Calculated properties

Compound, Symmetry, System, Theory, Remark, Result
Zn0.125Mg0.875GeP2, I-42d, random alloy, r2SCAN meta-GGA, -, mixing enthalpy ΔH_mix 4.9 meV atom⁻¹; mixing enthalpy interaction parameter 0.178 eV per shared site; mass density 3.13 g cm⁻³; departure of the cell volume from Vegard's law (positive if larger) 0.0 %
Al0.754Ga0.246P, F-43m, randomly mixed alloy, r2SCAN meta-GGA, -, mixing enthalpy ΔH_mix 2.1 meV atom⁻¹; mixing enthalpy interaction parameter 0.023 eV per shared site; mass density 2.77 g cm⁻³; departure of the cell volume from Vegard's law (positive if larger) 0.0 %
SnS0.1Se0.9, Pnma, random alloy, r²SCAN+rVV10, -, mixing enthalpy ΔH_mix 1.4 meV atom⁻¹; mixing enthalpy interaction parameter 0.032 eV per shared site; mass density 5.94 g cm⁻³; departure of the cell volume from Vegard's law (positive if larger) 0.3 %
Ca4Bi0.467P1.533O, I4/mmm, randomly mixed alloy, r²SCAN+rVV10, -, mixing enthalpy ΔH_mix 16.6 meV atom⁻¹; mixing enthalpy interaction parameter 0.324 eV per shared site; mass density 3.38 g cm⁻³; departure of the cell volume from Vegard's law (positive if larger) 0.3 %
SrHf0.625Sn0.375O3, I4/mcm, randomly mixed alloy, r2SCAN meta-GGA, "The cell didn't keep the structure that is given, since the atoms of one kind of site moved 0.32 Å together, so its values are those of a distorted form", mixing enthalpy ΔH_mix -10.1 meV atom⁻¹; mixing enthalpy interaction parameter -0.216 eV per shared site; mass density 7.16 g cm⁻³; departure of the cell volume from Vegard's law (positive if larger) 0.1 %
DyCo0.25Ru0.75Si, Pnma, randomly mixed alloy, r2SCAN meta-GGA, -, mixing enthalpy ΔH_mix 2.3 meV atom⁻¹; mixing enthalpy interaction parameter 0.037 eV per shared site; net spin moment m_s (4f moments not included) 0.00 μB/atom; mass density 8.95 g cm⁻³; departure of the cell volume from Vegard's law (positive if larger) -0.1 %
CaZn2.5Ni2.5, P6/mmm, randomly mixed alloy, r2SCAN meta-GGA, -, mixing enthalpy ΔH_mix -71.4 meV atom⁻¹; mixing enthalpy interaction parameter -0.343 eV per shared site; net spin magnetic moment per atom 0.00 μB/atom; mass density 6.50 g cm⁻³; departure of the cell volume from Vegard's law (positive if larger) -1.4 %
ZnSn0.25Si0.75P2, I-42d, random alloy, r2SCAN meta-GGA, -, mixing enthalpy ΔH_mix 12.2 meV atom⁻¹; mixing enthalpy interaction parameter 0.260 eV per shared site; mass density 3.73 g cm⁻³; departure of the cell volume from Vegard's law (positive if larger) 0.0 %
Sc0.754Y0.246N, Fm-3m, random alloy, r2SCAN meta-GGA, -, mixing enthalpy ΔH_mix 51.7 meV atom⁻¹; mixing enthalpy interaction parameter 0.557 eV per shared site; mass density 4.75 g cm⁻³; departure of the cell volume from Vegard's law (positive if larger) 0.6 %
Ba1.5Sr0.5CuO3, Immm, randomly mixed alloy, r2SCAN meta-GGA, -, mixing enthalpy ΔH_mix 12.3 meV atom⁻¹; mixing enthalpy interaction parameter 0.196 eV per shared site; net spin magnetic moment per atom 0.00 μB/atom; mass density 6.10 g cm⁻³; departure of the cell volume from Vegard's law (positive if larger) 0.2 %
Cr1.5Fe1.5C, Pnma, randomly mixed alloy, r2SCAN meta-GGA, -, mixing enthalpy ΔH_mix 37.1 meV atom⁻¹; mixing enthalpy interaction parameter 0.198 eV per shared site; net spin magnetic moment per atom 0.77 μB/atom; mass density 7.43 g cm⁻³; departure of the cell volume from Vegard's law (positive if larger) 0.3 %
GaTe0.75S0.25, P6_3/mmc, randomly mixed alloy, r²SCAN+rVV10, -, mixing enthalpy ΔH_mix 23.9 meV atom⁻¹; mixing enthalpy interaction parameter 0.255 eV per shared site; mass density 5.05 g cm⁻³; departure of the cell volume from Vegard's law (positive if larger) 1.7 %
TaFe0.75Ru0.25P, Pnma, random alloy, r2SCAN meta-GGA, -, mixing enthalpy ΔH_mix 14.7 meV atom⁻¹; mixing enthalpy interaction parameter 0.235 eV per shared site; mass density 12.03 g cm⁻³; departure of the cell volume from Vegard's law (positive if larger) 0.3 %
Zr5Ge0.75Ir2.25, P63/mcm, random alloy, r2SCAN meta-GGA, -, mixing enthalpy ΔH_mix 45.2 meV atom⁻¹; mixing enthalpy interaction parameter 0.643 eV per shared site; mass density 9.97 g cm⁻³; departure of the cell volume from Vegard's law (positive if larger) 1.0 %
Ga1.25Co0.75O3, C2/m, random alloy, r2SCAN meta-GGA, -, mixing enthalpy ΔH_mix 35.2 meV atom⁻¹; mixing enthalpy interaction parameter 0.375 eV per shared site; mass density 5.81 g cm⁻³; departure of the cell volume from Vegard's law (positive if larger) 0.9 %
Ti3Al0.5Ga0.5, P6_3/mmc, randomly mixed alloy, r2SCAN meta-GGA, -, mixing enthalpy ΔH_mix 0.8 meV atom⁻¹; mixing enthalpy interaction parameter 0.013 eV per shared site; mass density 4.87 g cm⁻³; departure of the cell volume from Vegard's law (positive if larger) 0.0 %